First-principles data

Formula; Symmetry; System; Method; Remark; Result
diamond-cubic Ge; Fd-3m; interstitial Ge, net spin 0 μB at charge +2 and 1 μB at charge +1; HISS; "one charge is never the lowest (negative U); such values missed their lab check"; Franck–Condon relaxation energy in charge state +2 after a vertical transition from charge state +1 1.07 eV
hexagonal gallium mononitride; -; nitrogen vacancy defect (Vac_N), total magnetization (μB): 0 for q = +1, 1 for q = 0; HISS; "from an extrapolated curve; such values missed their lab check"; "Franck–Condon relaxation energy in charge state 0 after a vertical transition from charge state +1 0.81 eV; Huang–Rhys factor for lattice relaxation after the charge-state change +1 → 0, evaluated in charge state 0 27"
InGaZnO4; P2/m; Zn on Ga's site, with its cations ordered, net spin 2 μB at charge +1 and 1 μB at charge 0, in a metastable form at charge +1; HISS; "from an extrapolated curve; such values missed their lab check"; "Franck–Condon relaxation energy in charge state +1 after a vertical transition from charge state 0 1.02 eV; Huang–Rhys factor for lattice relaxation after the charge-state change 0 → +1, evaluated in charge state +1 34"
α-aluminum(III) oxide; R-3c; chromium substitutional on aluminum (Cr_Al), total magnetization (μB): 1 for q = +2, 2 for q = +1; HISS; such values missed their lab check; "Franck–Condon relaxation energy in charge state +2 after a vertical transition from charge state +1 1.25 eV; Huang–Rhys factor for lattice relaxation after the charge-state change +1 → +2, evaluated in charge state +2 17; effective phonon energy ħΩ in charge state +2, along the +2/+1 configuration coordinate 66 meV; Franck–Condon relaxation energy in charge state +1 after a vertical transition from charge state +2 1.39 eV; Huang–Rhys factor for lattice relaxation after the charge-state change +2 → +1, evaluated in charge state +1 20; effective phonon energy ħΩ in charge state +1, along the +2/+1 configuration coordinate 62 meV"
c-elemental silicon; -; pair made of a hydrogen interstitial and an oxygen interstitial (H_i–O_i), total magnetization (μB): 0 for q = +1, 1 for q = 0; HSE06; "one charge is never the lowest (negative U); such values missed their lab check"; "Franck–Condon relaxation energy in charge state +1 after a vertical transition from charge state 0 0.09 eV; Huang–Rhys factor for lattice relaxation after the charge-state change 0 → +1, evaluated in charge state +1 2.9; effective phonon energy ħΩ in charge state +1, along the +1/0 configuration coordinate 30 meV; Franck–Condon relaxation energy in charge state 0 after a vertical transition from charge state +1 0.05 eV; Huang–Rhys factor for lattice relaxation after the charge-state change +1 → 0, evaluated in charge state 0 2.6; effective phonon energy ħΩ in charge state 0, along the +1/0 configuration coordinate 21 meV"
α-quartz silicon(IV) oxide; -; pair made of an arsenic substitutional on silicon and a hydrogen interstitial (As_Si–H_i), total magnetization (μB): 0 for q = +2, 1 for q = +1; DD-r2SCAN; "it has rearranged away from the named sites; one charge is never the lowest (negative U); the pair isn't bound at some charges; such values missed their lab check"; "Franck–Condon relaxation energy in charge state +2 after a vertical transition from charge state +1 3.90 eV; Franck–Condon relaxation energy in charge state +1 after a vertical transition from charge state +2 3.60 eV"
cubic diamond (carbon); -; mercury at a substitutional site (Hg_C), total magnetization (μB): 2 for q = 0, 1 for q = -1; HSE06; "the spin is unsure; such values missed their lab check"; "Franck–Condon relaxation energy in charge state 0 after a vertical transition from charge state -1 0.14 eV; Huang–Rhys factor for lattice relaxation after the charge-state change -1 → 0, evaluated in charge state 0 3.7; effective phonon energy ħΩ in charge state 0, along the 0/-1 configuration coordinate 37 meV; Franck–Condon relaxation energy in charge state -1 after a vertical transition from charge state 0 0.13 eV; Huang–Rhys factor for lattice relaxation after the charge-state change 0 → -1, evaluated in charge state -1 3.6; effective phonon energy ħΩ in charge state -1, along the 0/-1 configuration coordinate 38 meV"
monoclinic hafnium(IV) oxide; P21/c; gold substitutional on hafnium (Au_Hf), total magnetization (μB): 1 for q = -2, 0 for q = -3; HSE06; "it has rearranged away from the named sites; such values missed their lab check"; "Franck–Condon relaxation energy in charge state -2 after a vertical transition from charge state -3 2.13 eV; Franck–Condon relaxation energy in charge state -3 after a vertical transition from charge state -2 1.64 eV"
beta-trisilicon tetranitride; -; silicon-on-nitrogen antisite defect (Si_N), on N bonded to 3 Si at 1.73 Å on average, magnetization 0 μB per cell at charge +1 and 1 μB per cell at charge 0; r²SCAN; "one charge is never the lowest (negative U); such values missed their lab check"; "Franck–Condon relaxation energy in charge state +1 after a vertical transition from charge state 0 1.26 eV; Huang–Rhys factor for lattice relaxation after the charge-state change 0 → +1, evaluated in charge state +1 21; effective phonon energy ħΩ in charge state +1, along the +1/0 configuration coordinate 53 meV; Franck–Condon relaxation energy in charge state 0 after a vertical transition from charge state +1 1.34 eV; Huang–Rhys factor for lattice relaxation after the charge-state change +1 → 0, evaluated in charge state 0 41; effective phonon energy ħΩ in charge state 0, along the +1/0 configuration coordinate 29 meV"
4H-carborundum; -; pair made of a nitrogen substitutional on carbon and a hydrogen interstitial (N_C–H_i), k configuration on the C sublattice, M(q = +2) = 0 μ_B, M(q = +1) = 1 μ_B; DD-r2SCAN; "a lower electronic state was found; it has rearranged away from the named sites; one charge is never the lowest (negative U); the pair isn't bound at some charges; such values missed their lab check"; Franck–Condon relaxation energy in charge state +2 after a vertical transition from charge state +1 2.74 eV
GeSi3; P-4m2; Mn on Si's site, an ordered alloy, on the 2g site with 2 Si + 2 Ge neighbours at a mean 2.38 Å; DD-RSH-CAM; "unreliable, as a larger cell changes the relaxation energy greatly; this method missed its lab check on levels"; "Franck–Condon shift for electron capture at charge 0 0.10 eV; ⟨ħω⟩ (e⁻ capture, initial q = 0) 29 meV"
cubic diindium trioxide; -; iron substitutional on indium (Fe_In), 6-fold O-coordinated In site, mean distance 2.18 Å, total magnetic moment 3 μB for q = +2 and 4 μB for q = +1, metastable configuration for q = +1; HISS; "a lower electronic state was found; such values missed their lab check"; "Franck–Condon relaxation energy in charge state +2 after a vertical transition from charge state +1 0.86 eV; Huang–Rhys factor for lattice relaxation after the charge-state change +1 → +2, evaluated in charge state +2 22; effective phonon energy ħΩ in charge state +2, along the +2/+1 configuration coordinate 33 meV; Franck–Condon relaxation energy in charge state +1 after a vertical transition from charge state +2 1.15 eV; Huang–Rhys factor for lattice relaxation after the charge-state change +2 → +1, evaluated in charge state +1 30; effective phonon energy ħΩ in charge state +1, along the +2/+1 configuration coordinate 34 meV"
beta-Ga2O3; C2/m; vacancy of Ga, on the Ga site with 4 O neighbours at a mean 1.84 Å, net spin 2 μB at charge -1 and 1 μB at charge -2, in a metastable form at charge -2; HISS; "one charge is never the lowest (negative U); such values missed their lab check"; "Franck–Condon relaxation energy in charge state -1 after a vertical transition from charge state -2 1.41 eV; Huang–Rhys factor for lattice relaxation after the charge-state change -2 → -1, evaluated in charge state -1 34; effective phonon energy ħΩ in charge state -1, along the -1/-2 configuration coordinate 36 meV; Franck–Condon relaxation energy in charge state -2 after a vertical transition from charge state -1 1.44 eV; Huang–Rhys factor for lattice relaxation after the charge-state change -1 → -2, evaluated in charge state -2 33; effective phonon energy ħΩ in charge state -2, along the -1/-2 configuration coordinate 39 meV"
monoclinic zirconium(IV) oxide; -; sulfur substitutional on oxygen (S_O), 3-fold Zr-coordinated O site, mean distance 2.09 Å, total magnetic moment 1 μB for q = +3 and 0 μB for q = +2, metastable configuration for q = +2; DD-r2SCAN; "it has rearranged away from the named sites; one charge is never the lowest (negative U); such values missed their lab check"; "Franck–Condon relaxation energy in charge state +3 after a vertical transition from charge state +2 1.03 eV; Huang–Rhys factor for lattice relaxation after the charge-state change +2 → +3, evaluated in charge state +3 25; effective phonon energy ħΩ in charge state +3, along the +3/+2 configuration coordinate 35 meV; Franck–Condon relaxation energy in charge state +2 after a vertical transition from charge state +3 1.14 eV; Huang–Rhys factor for lattice relaxation after the charge-state change +3 → +2, evaluated in charge state +2 28; effective phonon energy ħΩ in charge state +2, along the +3/+2 configuration coordinate 36 meV"
ordered Hf0.5Zr0.5O2; Pc; zirconium vacancy defect (Vac_Zr), total magnetization (μB): 0 for q = 0, 1 for q = -1; HSE06; "the same atoms are lower as another defect; a lower electronic state was found; such values missed their lab check"; Franck–Condon relaxation energy in charge state 0 after a vertical transition from charge state -1 2.39 eV
hexagonal La2O3; P-3m1; Zr on La's site, net spin 0 μB at charge +1 and 1 μB at charge 0, in a metastable form at charge +1; r²SCAN; such values missed their lab check; "Franck–Condon relaxation energy in charge state +1 after a vertical transition from charge state 0 0.99 eV; Huang–Rhys factor for lattice relaxation after the charge-state change 0 → +1, evaluated in charge state +1 28; effective phonon energy ħΩ in charge state +1, along the +1/0 configuration coordinate 29 meV; effective phonon energy ħΩ in charge state 0, along the +1/0 configuration coordinate 26 meV"